When a sheet of WSe$_{2}$ (tungsten diselenide) is calculated with MACE-MPA-0 (machine-learned potential) (remark: doubtful: it includes the strain energy of another functional's geometry), the formation energy per atom is -0.6 eV/atom.
We ran LAK on orthorhombic TaNbN$_{2}$ (space group #25) (remark: doubtful: it includes the strain energy of another functional's geometry) and found that its formation energy per atom is -1.3 eV/atom.
We ran MACE-MPA-0 (machine-learned potential) on FePt2Ni (space group P4/mmm) and found that its formation energy per atom is -0.2 eV/atom.
When MgCdSe2 (space group P3m1) is calculated with PBE+D3 (remark: doubtful: it includes the strain energy of another functional's geometry), the formation energy per atom is -0.9 eV/atom.
We ran GGA-PBEsol on monoclinic Nb$_{2}$PSbS$_{2}$ (space group #8) (remark: doubtful: it includes the strain energy of another functional's geometry) and found that its formation energy per atom is -0.7 eV/atom.
We ran GGA-PBEsol on monoclinic Zn$_{4}$Se$_{2}$TeS (space group #6) (2/2 superlattice) and found that its formation energy per atom is -0.6 eV/atom.
When rhombohedral TaMoW$_{6}$ (space group #166) (2/2 superlattice) is calculated with revTPSS (remark: doubtful: it includes the strain energy of another functional's geometry), the formation energy per atom is -0.1 eV/atom.
When hexagonal PdPtAu$_{2}$ (space group #187) (4/4 superlattice) is calculated with AM05 (remark: doubtful: it includes the strain energy of another functional's geometry), the formation energy per atom is 0.0 eV/atom.